Computed values

Formula & System & Method & Remark & Result \\
\hline
interstitial hydrogen in amorphous gallium zinc oxide (Ga:Zn = 1:5) & Fermi level at the conduction band minimum, against ½H2 & HISS & a learned potential made the glass; the activation energy is too high, to judge by measurements & SD over samples of E_f,min + Em,LR, q = +1 0.09 eV \\
interstitial hydrogen in amorphous indium gallium oxide (In:Ga = 2:1) & Fermi level at the conduction band minimum, against ½H2 & HISS & a learned potential made the glass; the activation energy is too high, to judge by measurements & SD over samples of E_f,min + Em,LR, q = +1 0.11 eV \\
an O vacancy in amorphous In-Zn oxide (In:Zn = 1:1) & Fermi level at the conduction band minimum, against ½O2 & DD-PBE0 & a learned potential made the glass; not checked against measurements & SD over samples of E_f,min + Em,LR, q = +2 0.27 eV \\
an O vacancy in amorphous In-Zn oxide (In:Zn = 1:3) & Fermi level at the conduction band minimum, against ½O2 & HSE06 & a learned potential made the glass; not checked against measurements & SD over samples of E_f,min + Em,LR, q = +2 0.31 eV \\